We ran DFT-LDA on monoclinic Hf0.5Zr0.5O2 (P21/c) alloyed with Sc and Mo at 12.5% and 6.25% of the metal sites, respectively (σ = 0, single SQS configuration, Hf13Zr13Sc4Mo2O64) (remark: not checked against measurements) and found that its energy relative to the polar Pca21 phase is -50.5 meV per formula unit. When P42/nmc-phase Hf0.75Zr0.25O2 whose cation sites are 3.12% Ca and whose O sites are 1.56% vacant, the vacancies compensating the dopant (σ = 0, single SQS configuration, Hf23Zr8CaO63) is calculated with HSE06 on r2SCAN+rVV10 geometries (remark: the same calculation in r2SCAN+rVV10 missed its lab check), the energy relative to the polar Pca21 phase is 45.1 meV per formula unit. When gallium-doped Hf0.75Zr0.25O2, antipolar orthorhombic phase (Pbca), 6.25% of cation sites doped, 1.56% of oxygen sites vacant as compensation (σ = 0, single SQS configuration, Hf23Zr7Ga2O63) is calculated with r2SCAN meta-GGA (remark: not checked against measurements), the energy relative to the polar Pca21 phase is -1.9 meV per formula unit. We ran r2SCAN meta-GGA on tetragonal P42/nmc HfO2 with Sc and P substituting 6.25% and 6.25% of the cations, respectively (σ = 0, single SQS configuration, Hf28Sc2P2O64) (remark: the same calculation in r2SCAN+rVV10 missed its lab check; the tetragonal cell is distorted, and is tetragonal only on average) and found that its energy relative to the polar Pca21 phase is -81.8 meV per formula unit. When (Y, Mo):HfO2, antipolar orthorhombic Pbca, Y/(all cations) = 12.5%, Mo/(all cations) = 6.25% (σ = 0, single SQS configuration, Hf26Y4Mo2O64) is calculated with DFT-LDA (remark: not checked against measurements), the energy relative to the polar Pca21 phase is -9.8 meV per formula unit. We ran GGA-PBEsol on non-polar orthorhombic (Pbcn) HfO2 with N on 3.12% of the anion sites and F on 3.12% of the anion sites (σ = 0, Hf32O60N2F2 supercell) (remark: not checked against measurements) and found that its energy relative to the polar Pca21 phase is 83.8 meV per formula unit. When monoclinic Hf0.5Zr0.5O2 (P21/c) alloyed with Ba and W at 6.25% and 6.25% of the metal sites, respectively (σ = 0, single SQS configuration, Hf14Zr14Ba2W2O64) is calculated with r2SCAN meta-GGA (remark: not checked against measurements), the energy relative to the polar Pca21 phase is -39.6 meV per formula unit. We ran GGA-PBEsol on HfO2 in the monoclinic P21/c phase with cation-site fractions of 12.5% Gd and 6.25% Si and a compensating O-site vacancy fraction of 3.12% (σ = 0, single SQS configuration, Hf26Gd4Si2O62) (remark: not checked against measurements; the polar phase is strongly distorted) and found that its energy relative to the polar Pca21 phase is -19.0 meV per formula unit. We ran r2SCAN+rVV10 on tetragonal (P42/nmc) HfO2 with Y on 12.5% of the cation sites, Ti on 6.25% of the cation sites and compensating vacancies on 3.12% of the O sites (stress-free, one quasi-random Hf26Y4Ti2O62 cell) (remark: this method missed its lab check; the polar phase is strongly distorted; the tetragonal cell is distorted, and is tetragonal only on average) and found that its energy relative to the polar Pca21 phase is -19.3 meV per formula unit. When monoclinic HfO2 (P21/c) alloyed with Ca and Ta at 3.12% and 6.25% of the metal sites, respectively (σ = 0, single SQS configuration, Hf29Ta2CaO64) is calculated with HSE06 on r2SCAN+rVV10 geometries (remark: not checked against measurements), the energy relative to the polar Pca21 phase is -65.9 meV per formula unit. When Pbcn-HfO2 containing 3.12 at.% Sc (cation basis) and 1.56 at.% H (anion basis) (σ = 0, single SQS configuration, Hf31ScO63H) is calculated with HSE06 on r2SCAN+rVV10 geometries (remark: not checked against measurements), the energy relative to the polar Pca21 phase is 4.3 meV per formula unit. When Pbcn-Hf0.5Zr0.5O2 containing 6.25 at.% La (cation basis) and 3.12 at.% Cl (anion basis) (σ = 0, single SQS configuration, Hf15Zr15La2O62Cl2) is calculated with GGA-PBEsol (remark: not checked against measurements), the energy relative to the polar Pca21 phase is 38.7 meV per formula unit. We ran GGA-PBEsol on non-polar orthorhombic (Pbcn) HfO2 with Ca on 6.25% of the cation sites and W on 6.25% of the cation sites (stress-free, one quasi-random Hf28Ca2W2O64 cell) (remark: not checked against measurements) and found that its energy relative to the polar Pca21 phase is 44.8 meV per formula unit. We ran r2SCAN+rVV10 on (Ga, V):ZrO2, antipolar orthorhombic Pbca, Ga/(all cations) = 9.38%, V/(all cations) = 9.38% (σ = 0, single SQS configuration, Zr26Ga3V3O64) (remark: not checked against measurements; the polar phase is strongly distorted) and found that its energy relative to the polar Pca21 phase is 48.6 meV per formula unit. We ran HSE06 on r2SCAN+rVV10 geometries on antipolar Pbca Hf0.5Zr0.5O2 co-doped with 6.25% Y on the cation sublattice and 3.12% H on the anion sublattice (σ = 0, single SQS configuration, Hf15Zr15Y2O62H2) (remark: not checked against measurements) and found that its energy relative to the polar Pca21 phase is -6.7 meV per formula unit. When (Ge, Ce):Hf0.5Zr0.5O2, antipolar orthorhombic Pbca, Ge/(all cations) = 3.12%, Ce/(all cations) = 3.12% (σ = 0, single SQS configuration, Hf15Zr15GeCeO64) is calculated with r2SCAN+rVV10 (remark: not checked against measurements), the energy relative to the polar Pca21 phase is 0.6 meV per formula unit. When monoclinic Hf0.75Zr0.25O2, space group P21/c, doped with yttrium (12.5% of cation sites) and containing 3.12% compensating oxygen vacancies (σ = 0, single SQS configuration, Hf21Zr7Y4O62) is calculated with GGA-PBEsol (remark: not checked against measurements), the energy relative to the polar Pca21 phase is -30.8 meV per formula unit. When C-doped m-Hf0.5Zr0.5O2 (P21/c), 3.12% of anion sites substituted, with 3.12% compensating O vacancies (σ = 0, single SQS configuration, Hf16Zr16C2O60) is calculated with GGA-PBEsol (remark: not checked against measurements), the energy relative to the polar Pca21 phase is -50.5 meV per formula unit. When monoclinic Hf0.75Zr0.25O2, space group P21/c, doped with gadolinium (12.5% of cation sites) and containing 3.12% compensating oxygen vacancies (σ = 0, single SQS configuration, Hf21Zr7Gd4O62) is calculated with r2SCAN+rVV10 (remark: not checked against measurements), the energy relative to the polar Pca21 phase is -13.3 meV per formula unit. When tetragonal P42/nmc Hf0.5Zr0.5O2 with Ge and Ti substituting 6.25% and 6.25% of the cations, respectively (σ = 0, single SQS configuration, Hf14Zr14Ge2Ti2O64) is calculated with r2SCAN meta-GGA (remark: the same calculation in r2SCAN+rVV10 missed its lab check), the energy relative to the polar Pca21 phase is 0.4 meV per formula unit. When monoclinic HfO2 (P21/c) alloyed with Al and P at 3.12% and 3.12% of the metal sites, respectively (σ = 0, single SQS configuration, Hf30AlPO64) is calculated with r2SCAN meta-GGA (remark: not checked against measurements; a more distorted form of the stress-free polar phase is lower), the energy relative to the polar Pca21 phase is -60.9 meV per formula unit. We ran GGA-PBEsol on antipolar orthorhombic (Pbca) Hf0.25Zr0.75O2 with Mg on 6.25% of the cation sites and compensating vacancies on 3.12% of the O sites (stress-free, one quasi-random Zr23Hf7Mg2O62 cell) (remark: not checked against measurements) and found that its energy relative to the polar Pca21 phase is -9.3 meV per formula unit. We ran DFT-LDA on Ti-substituted Pbca Hf0.25Zr0.75O2 (antipolar orthorhombic), Ti/(all cations) = 3.12% (σ = 0, single SQS configuration, Zr24Hf7TiO64) (remark: not checked against measurements) and found that its energy relative to the polar Pca21 phase is -13.7 meV per formula unit. When tetragonal (P42/nmc) Hf0.5Zr0.5O2 with Gd on 12.5% of the cation sites and F on 6.25% of the anion sites (stress-free, one quasi-random Hf14Zr14Gd4O60F4 cell) is calculated with HSE06 on r2SCAN+rVV10 geometries (remark: the same calculation in r2SCAN+rVV10 missed its lab check), the energy relative to the polar Pca21 phase is 31.8 meV per formula unit.